Simulation summary

BaCeAs<sub>2</sub> in Fd-3m (temperature: 600, bands: hse06, carriers: holes, doping: 19) was studied in AMSET without the carriers' screening of phonons (r2SCAN's bands fitted to HSE06's, with spin-orbit coupling), where its hole mobility at 600 K (AMSET) equals 8 cm² V⁻¹ s⁻¹, its μ<sub>h</sub> (AMSET, 600 K, second-best axis) equals 8 cm² V⁻¹ s⁻¹, its polar optical phonon (POP) fraction of intrinsic hole scattering at 600 K equals 94 %, its intrinsic hole–polar-phonon scattering rate at 600 K equals 160.6 per ps, its hole mobility at p = 10¹⁹ cm⁻³ and 600 K (AMSET) equals 8 cm² V⁻¹ s⁻¹ and its AMSET electrical conductivity at 600 K for a hole concentration of 10¹⁹ cm⁻³ equals 12 S/cm.

Within AMSET without the carriers' screening of phonons (r2SCAN's bands fitted to HSE06's, with spin-orbit coupling), Ag₂CuTaTe₄ in P4̄2m, No. 111 (temperature: 600, bands: hse06, carriers: holes, doping: 19) is found to have a hole mobility at 600 K (AMSET) of 56 cm² V⁻¹ s⁻¹, a μ<sub>h</sub> (AMSET, 600 K, second-best axis) of 69 cm² V⁻¹ s⁻¹, a polar optical phonon (POP) fraction of intrinsic hole scattering at 600 K of 87 %, an intrinsic hole–polar-phonon scattering rate at 600 K of 39.4 per ps, a hole mobility at p = 10¹⁹ cm⁻³ and 600 K (AMSET) of 35 cm² V⁻¹ s⁻¹ and an AMSET electrical conductivity at 600 K for a hole concentration of 10¹⁹ cm⁻³ of 56 S/cm.